First-principles data

Within r2SCAN, Mg₂Co₃Ga [P6₃/mmc] is found to have a 3d orbital population per Co atom (occupied states) of 7.9, a band center ε_3d − EF of occupied Co states of -2.38 eV, a 4s orbital population per Ga atom (occupied states) of 1.5, a band center ε_4s − EF of occupied Ga states of -7.24 eV, a 4p orbital population per Ga atom (occupied states) of 3.1 and a band center ε_4p − EF of occupied Ga states of -3.65 eV.